A (112̄0)-oriented surface of Ca₃STe₂ (P3̄m1) (6.4 Å film) was studied in r²SCAN, where its calculated Eg (direct) equals 1.525 eV.

Within HISS, a (112̄0)-oriented surface of BaBiCu (P6̄m2) (9.3 Å film) is found to have a calculated Eg (direct) of 0.896 eV.

Br₆GeRbSb (P312) was studied in HSE, where its calculated Eg (direct) equals 3.483 eV.

The (100) surface of Cd2OSe (Cmc21) (3.7 Å film) was studied in GGA-PBEsol, where its calculated Eg (direct) equals 1.750 eV.

Within HSEsol, a (112̄0)-oriented surface of Br₆MgRbSb (P312) (10.6 Å film) is found to have a calculated Eg (direct) of 3.620 eV.

Within HSE, AgBiSr (P6₃mc) is found to have a calculated Eg (direct) of 0.302 eV.

A two-dimensional crystal of I₃La (Cmcm) (2 layers) was studied in TASK, where its calculated Eg (direct) equals 3.031 eV.

Within TM, a (010)-oriented surface of ordered In₀.₈Al₀.₂N (Cm) (6.9 Å film) is found to have a calculated Eg (direct) of 0.741 eV.